Computed values

compound & space group & case & theory & remark & result \\
\hline
NbTa10(001) surface & C2/m, monoclinic & 14.2 Å slab & DFT-r2SCAN & - & mean nearest-neighbor separation 2.786 angstrom; film thickness t from the outermost nuclear positions 13.23 angstrom; shortest interatomic distance 2.699 angstrom \\
cubic double perovskite CrNbO6Sr2 & - & - & MACE-MPA-0 (machine-learned potential) & not the ground state & Hill shear modulus 88.77 GPa; Young's modulus (Voigt–Reuss–Hill average) 225.0 GPa; C11 286.9 GPa; C12 98.42 GPa; C44 85.29 GPa; isotropic Poisson ratio (VRH) 0.267 \\
wurtzite-derived N4WZn3 & - & Au atom occupying a Zn lattice site (Au_Zn) (site 2 of 2), 1 in every 12 substituted & DFT-r2SCAN & - & energy of substitution 4.07 eV \\
ZrTiSe2Te2 & - & neutral Ti-on-Te antisite in a sheet, 36-atom cell & DFT-r2SCAN & doubtful & work function φ 4.71 eV \\
InNbV4 & F-43m, cubic & neutral antisite vanadium on the Nb sublattice, 24 atoms/cell & DFT-r2SCAN & - & average outward displacement of the defect's nearest neighbors -0.017 angstrom; greatest distance moved by any host atom 0.020 angstrom \\
Ta5NbC6 & P-3m1 & neutral C vacancy (site 2 of 3), 48-atom cell & DFT-r2SCAN & - & electronic DOS in a window of about ±0.4 eV centered on the Fermi energy 0.320 states/eV per atom \\
Ca2GaIn8 & Cmmm, orthorhombic & Cd atom occupying an In lattice site (Cd_In) (site 3 of 3), 1 in every 24 substituted & r2SCAN+D3(BJ)-ATM & - & energy of substitution 0.04 eV \\
PdIn & Pm-3m & Rh substituting for In, 12.5% Rh & DFT-r2SCAN & - & a 3.240 angstrom; average distance from the dopant site to its 8 nearest neighbors 2.813 angstrom; ΔV/V (per-atom volumes) -2.457 % \\
FeRuSnZr(110) surface & F-43m, cubic & 11.1 Å slab & DFT-HSE06 & - & calculated band gap 0.00 eV \\
CuGeSr & P4/nmm, tetragonal & - & DFT (LDA) & - & electronic DOS in a window of about ±0.4 eV centered on the Fermi energy 0.520 states/eV per atom \\
Nb2O11W2 & R-3m, rhombohedral & - & r2SCAN+rVV10 & - & E_f -2.54 eV per atom \\
Ge2SbTi5 & I4/mcm, tetragonal & neutral Ge-site vacancy (V_Ge), supercell size: 32 atoms, reference: pure elements & DFT-r2SCAN & - & formation energy 3.34 eV \\
C2Ga2MnV3 & P3m1, trigonal & neutral H interstitial (H_i), supercell size: 32 atoms, reference: pure elements & vdW-DF-cx & doubtful: it includes the strain energy of another functional's geometry & formation energy 0.33 eV \\
Al4AsP3 & P3m1, trigonal & - & MS-PBEl & - & electron effective mass m* 0.34 mₑ \\
AgPdSc2 & Fm-3m, cubic & neutral Ag-site vacancy (V_Ag), 32 atoms/cell & MS-B86bl & - & electronic DOS in a window of about ±0.4 eV centered on the Fermi energy 0.739 states/eV per atom \\
ClHLu & R-3m, rhombohedral & freestanding sheet, 3-layer-thick film & r2SCAN+D3(BJ) & - & electronic DOS in a window of about ±0.2 eV centered on the Fermi energy 0.130 states/eV per atom \\
AlIn7N8 & P3m1, trigonal & neutral In-site vacancy (V_In) (site 3 of 7), 48 atoms/cell & PBEsol+SOC & - & total spin magnetic moment of the cell 3.001 μ_B; maximum spin magnetic moment on a single atom 0.528 μ_B; maximum absolute site-resolved orbital moment m_orb 0.002 μ_B \\
Li2RaS4Si & I-42m, tetragonal & - & DFT-PBEsol & - & volume 22.2 Å³ per atom \\
AlIrLiTa & F-43m, cubic & - & EV93 & - & calculated band gap 0.61 eV \\
OSiY & R-3m, rhombohedral & - & MACE-MPA-0 (machine-learned potential) & - & volume 17.3 Å³ per atom \\
Nb4VC5 & C2/m & B substituting for C (next to 4 Nb and 2 V), 1 in 15 & DFT-HSE06 & - & energy of substitution -0.03 eV \\
C4HfNb2V(100) surface & I4/mmm, tetragonal & 4.4 Å slab & DFT-PBEsol & - & electronic DOS in a window of about ±0.2 eV centered on the Fermi energy 0.429 states/eV per atom \\
CoPdTi2(110) surface & P4/mmm, tetragonal & 7.9 Å slab & DFT-PBEsol & - & electronic DOS in a window of about ±0.2 eV centered on the Fermi energy 1.272 states/eV per atom; maximum spin magnetic moment on a single atom 0.000 μ_B \\
PoSn(110) surface & F-43m, cubic & 12.7 Å slab & rVV10 & doubtful: it includes the strain energy of another functional's geometry & γ_surf 0.17 J/m² \\